Calculated properties

Crystal & Space group & Method & Density of states within about 0.4 eV of the Fermi level [states/eV per atom] \\
\hline
CrMo2Mn6Si3 & C2/m & rMS-RPBEl & 0.608 \\